Task: estimate the r²SCAN result for an O atom (bonded to 1 In and 2 Ga; 2.60 Å from the defect) at interstitial H (charge +1; as a hydroxyl; nearest metals Ga at 2.4 Å, Zn at 2.5 Å, Ga at 3.2 Å, In at 3.3 Å and In at 3.6 Å) in amorphous In-Ga-Zn oxide (In:Ga:Zn = 1:1:2) (remark: not checked against measurements; a learned potential made the glass; without the cell's charged background, about 0.2 eV higher per unit of positive charge; with the core hole its sign may differ).
Answer: initial-state O 1s binding-energy shift (relative to its element's mean in the defect-free film) 0.92 eV and initial-state O 1s binding-energy shift (relative to the same atom without the defect) 0.14 eV

Task: estimate the r²SCAN result for an O atom (bonded to 2 Ga and 1 Zn; 3.79 Å from the defect) at interstitial H (charge -1; as a hydroxyl; nearest metals Ga at 2.4 Å, Zn at 2.4 Å, Ga at 2.7 Å, Ga at 2.8 Å and Ga at 2.8 Å) in amorphous Ga-Zn oxide (Ga:Zn = 1:1) (remark: not checked against measurements; a learned potential made the glass; metals trap two of the electrons, and in HSE06 such forms are almost never as stable as charge +1; includes a lasting rearrangement of the glass; without the cell's charged background, about 0.2 eV higher per unit of positive charge; with the core hole its sign may differ).
Answer: initial-state O 1s binding-energy shift (relative to its element's mean in the defect-free film) -0.21 eV and initial-state O 1s binding-energy shift (relative to the same atom without the defect) 0.13 eV